Computed values

We ran r2SCAN meta-GGA on Cu diffusion along the (11-21)[1-100] symmetric tilt grain boundary in hcp Ru (remark: this method missed its lab check) and found that its energy of substitutional Cu above the most favourable Cu configuration there is 0.00 eV and its energy of the Cu_Ru–V_Ru pair relative to the most stable Cu state there is 1.79 eV.